DFT results

## Pt7Ag (space group Fm-3m)
WC results
density of states within about 0.2 eV of the Fermi level: 1.347 states/eV per atom

## cubic LiLuPtGe (space group F-43m, no. 216)
r2SCAN meta-GGA results
volume: 16.5 Å³ per atom